| Compound | Case | Theory | Remark | Shortest Mo–Mo bond length [angstrom] | Longest Mo–Mo bond length [angstrom] | Mo–S(ads) bond length [angstrom] |
|---|---|---|---|---|---|---|
| bare Mo(110) | surface Mo atom (bonded to 10 Mo, and to S of the adsorbate; level with the adsorbate-free surface's top heavy atom) beside reacted SF4 (split into S (on Mo) and 4 × F (on Mo)), coverage 0.89 per nm² | r²SCAN+rVV10 | other products may be lower | 2.61 | 3.35 | 2.38 |